PBEsol run on amorphous InGaZnO₄ with 6.9 OH/nm², band of the antisymmetric C-H stretch of CH3 bonded to C (6 modes per cell) at the reacting site before the step O-SiH2(NHtBu)* + H2O → O-SiH2(OH)* + tBuNH2 (earlier: SiH2(NHtBu)2 binds at O-H and loses NHtBu as tBuNH2), simulation cell of 1.2 nm² (remark: not checked against measurements; one small patch, and a learned potential made the glass; rough, from few k-points) finished: in-plane infrared intensity Ix + Iy per cell = 61 km/mol
B2GP-PLYP-D3(BJ)//ωB97X-D3(BJ) run on gaseous IrCp(vtms), name: (cyclopentadienyl)(vinyltrimethylsilane)iridium (remark: not checked against measurements) finished: IP_vert = 6.55 eV, IE_ad = 6.32 eV, adiabatic electron affinity (anion optimises to a rearranged structure) = 0.82 eV, anion VDE (rearranged anion structure) = 1.32 eV
r2SCAN-D4//ωB97X-D3(BJ) run on reactant complex of the gas-phase protolysis Hf(N(CH3)2)3Cp + CH3OH → Hf(N(CH3)2)3(CH3O) + CpH, singlet state (remark: not checked against measurements) finished: enthalpy relative to the separated reactants at 298 K = -29.2 kJ/mol
optB88-vdW//rev-vdW-DF2 run on AlH₂* + NiCl₂* -> AlH₂Cl* + NiCl* on Al-terminated Ni₂Al₃ (101̄1) (remark: the same calculation in rev-vdW-DF2 missed its lab check) finished: activation barrier with respect to the separately adsorbed reactants = 0.69 eV